Computed values

RPBE//rev-vdW-DF2 predicts that the splitting of adsorbed TaCl2 into adsorbed TaCl and one chlorine adatom on the nitrogen-terminated (10-11) plane of epsilon-phase TaN has an ETS − EIS, with the adsorbed reactant as initial state of 0.28 eV.
HSE06 on r²SCAN geometries predicts that an In atom (neighbours O at 2.12, 2.13, 2.17, 2.27 and 2.34 Å; nearest metal Ga at 3.02 Å; 2.17 Å from the defect) with the most spin in its sphere at an O vacancy (charge +1; the missing O was bonded to 2 In and 2 Zn; nearest metals Zn at 1.8 Å, In at 2.2 Å, In at 2.5 Å, Zn at 2.6 Å and Ga at 3.3 Å) in amorphous indium gallium zinc oxide with an atomic ratio of In:Ga:Zn = 1:1:2 (remark: not checked against measurements; a learned potential made the glass; this method's Ga and In couplings were 30 to 70% too small in two measured radicals; the isotropic part lacks core polarization; this form is never the stable one in HSE06) has a Fermi contact term for ¹¹⁵In of 1399 MHz, a principal value of A(¹¹⁵In) with the smallest magnitude of 1345 MHz, a principal value of A(¹¹⁵In) with the second-largest magnitude of 1346 MHz and a ¹¹⁵In hyperfine coupling tensor principal component (largest in magnitude) of 1507 MHz.